Simulation summary

crystal	space group	theory	volume [Å³/atom]
WAsO4	P-1, no. 2	r2SCAN+rVV10	14.6